Formula  Space group  System  Theory  Remark  Result  observed
TaSbV2O10  P4  neutral O-site vacancy (site 3 of 4), supercell of 28 atoms  PBEsol  -  average outward displacement of the defect's nearest neighbors 0.132 Å; maximum displacement of a host atom from its unrelaxed position 0.589 Å  -
YCI  C2/m  ultrathin sheet, 1-layer-thick film  r2SCAN+D3(BJ)  -  cleaving energy 0.25 J/m^2  -
body-centered cubic Mo  -  -  rev-vdW-DF2  -  N(E) within ~0.4 eV of EF 0.693 states/eV per atom  -
SnO2(0001)  P3_221  film 8.3 angstroms in thickness  PBEsol  -  E_vac − E_CBM 5.59 eV  SnO2 (P42/mnm): electron affinity 4.8 eV
Pb3S2Se  P-1  As substituting for S (site 3 of 3), 1 in 12  PBE  doubtful: it includes the strain energy of another functional's geometry  energy of substitution 1.56 eV  -
Zr3C2N(10-10)  P-31m  film 4.9 angstroms in thickness  PBEsol  -  N(E) within ~0.2 eV of EF 0.555 states/eV per atom  -
MgZnO2  -  (11-20) film, about 8 Å thick ({110} on the underlying cubic axes), with Ni for the outermost Mg  PBEsol  -  maximum site-projected spin moment 1.444 μ_B  -
HfSnS3Se  -  ultrathin sheet  WC  doubtful: it includes the strain energy of another functional's geometry  alloy formation energy referenced to the corresponding Sn2S3Se and Hf2S3Se sheets 60.42 meV atom⁻¹  -
Al2GaN3  P3m1  Mg on the Al site (site 1 of 4), substituted fraction x = 1/16  r2SCAN  -  a-axis length 3.138 Å; unit cell dimension c 15.24 Å; average nearest-neighbor distance at the 4-coordinate dopant site 2.026 Å; ΔV_atom/V_atom 0.892 %  -
Bi2Sb4TeSe8  -  sheet  HSE06  -  E_vac − E_CBM 4.87 eV  -
Hf2N2O  I4/mmm  neutral Hf vacancy, 25-atom cell  r2SCAN  -  average outward displacement of the defect's nearest neighbors 0.087 Å; maximum displacement of a host atom from its unrelaxed position 0.107 Å  -
CsLiBrCl  P4/nmm  -  PBEsol  -  ΔHf -1.86 eV per atom  -
β-Ag2Te(010)  -  film 8.8 angstroms in thickness  LDA  doubtful: it includes the strain energy of another functional's geometry  surface energy γ 0.45 J/m^2  -
GaB5Sb2As4  Cm  -  PBEsol  -  theoretical Eg 0.28 eV  -
In4Ga6ScAlN12  Cm  -  LDA  doubtful  hole conductivity effective mass (directional harmonic mean) 0.332 mₑ  -
NbTa3O8  P2/m  -  r2SCAN  -  theoretical Eg 0.00 eV  -